| formula | symmetry | system | method | remark | result |
|---|---|---|---|---|---|
| intermetallic Ba₃CaMg | Cmcm | (001) face, 9.3 Å slab | r2SCAN | - | specific surface energy 0.4 J m-2 |
| GeSbTe₃ | P2₁/m | sheet, 1-layer slab | rVV10 | - | work function 5.1 eV |
| intermetallic Nb₈Pt | - | (110) film, roughly 14 Å in thickness, outermost Nb sites occupied by Ta | vdW-DF-cx | - | DOS near E_F (about ±0.2 eV) 0.954 states/eV per atom |
| intermetallic MnFe₄ | R3̄m | (0001) face, 12.1 Å slab | MEAM (force field) | - | specific surface energy 2.4 J m-2 |
| zirconium titanium nitride ZrTiN | C2/m | (001) face, 9.9 Å slab | r2SCAN+SOC | doubtful: it includes the strain energy of another functional's geometry | specific surface energy 1.8 J m-2 |
| NbRbOBr₄ | C2 | substitutional strontium on the rubidium site (SrRb), sublattice concentration 1/4 | r2SCAN+D3(BJ) | - | substitution energy E_sub -1.7 eV |
| nickel zinc oxide Ni₄ZnO₅ | Immm | (001) face, 7.3 Å slab | r2SCAN | not the ground state | magnetization M 0.8 μ_B/atom |
| lead cadmium tin telluride PbCdSnTe₃ | P1 | neutral lead-on-tellurium antisite (PbTe) (next to 3 Cd, 2 Pb and 1 Sn), 36-atom host supercell, chemical potentials taken from the elemental phases | PBEsol | - | E_form 1.5 eV |
| Fe3C | P6322 | - | PBEsol | - | DOS near E_F (about ±0.4 eV) 0.833 states/eV per atom; spin polarization P close to the Fermi level -26.95 %; highest spin magnetic moment among all atomic sites 1.783 μB |
| HfZrO4 | Pmn21 | - | HSE06 | doubtful: it includes the strain energy of another functional's geometry | excess enthalpy over a mechanical mixture of Pnma HfO₂ and Pnma ZrO₂ 0.834 meV per atom |
| vanadium rhodium carbide V₂RhC | R3m | - | BEEF-vdW | - | computed band gap 0.0 eV |
| barium lanthanum titanium oxide BaLaTi₂O₆ | P4/mmm | substitutional hafnium on the barium site (HfBa), sublattice concentration 1/4 | r2SCAN | - | length of lattice vector a 3.933 Å; lattice parameter c 7.972 Å; average distance from the dopant site to its 12 nearest neighbors 2.703 Å; lattice volume change on a per-atom basis -1.049 % |
| VNb₄C₂N₃ | P3m1 | - | LDA | - | DOS near E_F (about ±0.4 eV) 0.501 states/eV per atom |
| intermetallic LaYBi | I4/mmm | (100) face, 8.9 Å slab | PBEsol | - | specific surface energy 1.0 J m-2 |
| calcium lanthanum silicide CaLa₂Si₂ | P4/mbm | neutral interstitial boron atom (Bᵢ), 30-atom host supercell | MS-PBEl | - | DOS near E_F (about ±0.4 eV) 0.431 states/eV per atom |
| quartz-type GeO₂ | - | substitutional nickel on the germanium site (NiGe), Ni doping level: 16.7% | r2SCAN | - | cell spin magnetic moment 4 μB; highest spin magnetic moment among all atomic sites 2.088 μB |
| IrSb2 | P21/c | - | r2SCAN | - | volume per atom 22 A^3/atom |
| CrB-type TaB | - | substitutional niobium on the tantalum site (NbTa), Nb doping level: 7.14% | r2SCAN | - | length of lattice vector a 3.280 Å; unit cell dimension b 8.694 Å; lattice parameter c 3.154 Å; average distance from the dopant site to its 7 nearest neighbors 2.431 Å; lattice volume change on a per-atom basis 0.123 % |
| europium platinum germanide EuPtGe₃ | I4mm | (100) face, 4.4 Å slab | HSE06 | - | work function 4.3 eV |
| Ca2GeP2 | Cmc21 | - | r2SCAN+D3(BJ) | - | electron effective mass 0.31 m_e |
| intermetallic LaAg₃Zn₂ | P6₃/mmc | (101̄0) face, 11.8 Å slab | optPBE-vdW | - | DOS near E_F (about ±0.2 eV) 0.497 states/eV per atom |
| ZrTiNb2I12 | C2/m | - | rev-vdW-DF2 | - | magnetization M 0.0 μ_B/atom |
| intermetallic YIn₃ | C2/m | neutral yttrium vacancy (VY) (site 2 of 2), 36-atom host supercell | r2SCAN | - | DOS near E_F (about ±0.4 eV) 0.420 states/eV per atom |
| ordered Bi₂S₀.₅Te₀.₅Se₂ | Cm | - | PBEsol+D3(BJ) | doubtful: it includes the strain energy of another functional's geometry | formation energy -0.4 eV atom⁻¹ |
| indium gallium arsenide InGa₆As₇ | R3 | substitutional antimony on the arsenic site (SbAs) (site 2 of 3), sublattice concentration 1/14 | OFR2 | - | computed widest gap in the density of states around E_F 0.371 eV; computed energy gap between occupied and unoccupied states 0.371 eV |
| CuGePSe | R3m | neutral germanium vacancy (VGe), 28-atom host supercell | N12 | - | DOS near E_F (about ±0.4 eV) 0.402 states/eV per atom |
| ordered Ba₀.₅Ca₀.₅CuSi | P3̄m1 | (112̄0) face, 6.1 Å slab | vdW-DF3-opt1 | - | DOS near E_F (about ±0.2 eV) 0.771 states/eV per atom |
| AuAs₂F₁₂ | P1̄ | substitutional chlorine on the fluorine site (ClF) (site 5 of 6), sublattice concentration 1/24 | r2SCAN+D3(BJ) | - | length of lattice vector a 5.135 Å; unit cell dimension b 5.412 Å; lattice parameter c 8.746 Å; average distance from the dopant site to its nearest neighbor 2.244 Å; lattice volume change on a per-atom basis 8.506 % |
| intermetallic Ca₄AuAg₂ | R3̄m | substitutional platinum on the silver site (PtAg), sublattice concentration 1/8 | PET-OMat-S (machine-learned potential) | - | substitution energy E_sub -1.5 eV |
| calcium platinum arsenide CaPtAs | Pmc2₁ | - | PBEsol | - | volume per atom 21 A^3/atom |
| Nb2Ir2GaBi | I-42d | - | PBE0 | - | computed band gap 1.8 eV |
| Mg6S5Se | C2/m | - | HSE06 | - | computed widest gap in the density of states around E_F 3.542 eV; computed energy gap between occupied and unoccupied states 3.542 eV |